Crystal, Space group, Method, POP share of the total hole scattering rate at 300 K (pure crystal) [%], "Thermoelectric power factor (PF) anisotropy ratio, best/worst axis, with hole doping optimized for the best axis (AMSET, T = 300 K)", AMSET best-axis power factor S²σ at optimal hole doping at 300 K [μW/(cm K²)], p-type conductivity at p = 10¹⁹ cm⁻³ and 300 K (AMSET) [S/cm], μ_p from AMSET at 300 K and 10¹⁹ holes/cm³ [cm2/V·s]
Ga4SnSb2Se, I-42m, "AMSET without the carriers' screening of phonons (r2SCAN's bands fitted to HSE06's, with spin-orbit coupling)", 85, 1.1, 18.2, 251, 156
AgCuZnSiSe4, I-4, "AMSET without the carriers' screening of phonons (r2SCAN's bands fitted to HSE06's, with spin-orbit coupling)", 98, 1.4, 9.2, 63, 39